Computed values

Task: estimate the r2SCAN+rVV10 result for cubic Laves phase NbCo2.
Answer: bulk modulus 217 GPa